Calculated properties

According to r²SCAN, the H-doped (112̄3)[11̄00] symmetric tilt GB in hcp Ru (solute at its minimum-energy site, area per solute 0.83 nm²) has a minimum H-Ru distance from the solute of 1.83 Å, a Bader charge of the hydrogen solute of -0.18 e and a hydrogen solute atomic volume from Voronoi analysis of 9.3 Å^3.